Simulation summary

Formula & Symmetry & System & Functional & Strain energy [meV/atom] & σ (uniaxial, tension positive) [GPa] \\
\hline
GeBi$_{4}$Te$_{7}$ & P-3m1 & -2.4% uniaxial strain along [11-20] & DFT-LDA & 3.473 & -1.478 \\